Simulation summary

r2SCAN predicts that a neutral Ba vacancy in BaPt3Ni2 (space group P6/mmm) (36-atom cell) has a mean outward displacement of first-shell atoms from the defect site of -0.063 Å and a max. displacement of host atoms of 0.202 Å.

HSE06 predicts that neutral antisite Se on the S sublattice in KBiSSe (space group No. 160) (simulation box of 28 atoms) has a mean outward displacement of first-shell atoms from the defect site of 0.059 Å and a max. displacement of host atoms of 0.081 Å.

r2SCAN gives neutral antisite Nb on the W sublattice in Nb2WMo3 (space group No. 65) (simulation box of 36 atoms) a mean outward displacement of first-shell atoms from the defect site of 0.020 Å and a max. displacement of host atoms of 0.023 Å.

r2SCAN predicts that neutral antisite In on the Rh sublattice in IrRhIn2 (space group No. 123) (simulation box of 32 atoms) has a mean outward displacement of first-shell atoms from the defect site of 0.035 Å and a max. displacement of host atoms of 0.133 Å.